Compound	Symmetry	Functional	E_mix (ref. RbInBiH and RbAlBiH, both P3m1) [meV/atom]
Rb4AlIn3Bi4H4	P3m1	HSE06	1.060
Bi₂InAlRb₂H₂	No. 6	MACE-MPA-0 (machine-learned potential)	4.205